DFT results

Crystal; Case; Theory; Remark; Product-complex free energy at 25 °C, referenced to the free reactants [kJ mol⁻¹]
cleavage of the Si-C bond in SiF3-CH2NH2 by aqueous HF, a cluster model for as-deposited and plasma-treated low-k dielectrics; 3 further explicit waters, etchant at 1 mol/L, associative path; ωB97M-V/C-PCM//B3LYP-D4; this method missed its lab check; -175.2